Calculated properties

Within rev-vdW-DF2, dissociation of adsorbed SiBr2Cl2 into SiBrCl2* and Br* on Si-terminated C54 TiSi2(111) is found to have a Si-Br distance in the transition state (breaking bond) of 2.43 Å, a magnitude of the transition state's imaginary frequency (rigid slab) of 71 cm-1, a net Bader charge on the adsorbate in the transition state of -0.33 e and a zero-point correction to the forward barrier of -0.03 eV.